First-principles data

At the hybrid DFT (HSE06) level, Y4AsN3 [Pm-3m] (remark: doubtful: the cell and its end members may not have kept one structure) shows a ΔH_mix relative to YN (Fm-3m) and YAs (Fm-3m) of 437.8 meV per atom.
According to vdW-DF2, Y4As3N [Pm-3m] (remark: doubtful: the cell and its end members may not have kept one structure) has a ΔH_mix relative to YN (Fm-3m) and YAs (Fm-3m) of 294.3 meV per atom.